Computed values

HSE06 gives the (11-20) surface of Sc2C (P-3m1) (6.6 Å film) a theoretical band gap E_g of 0.00 eV.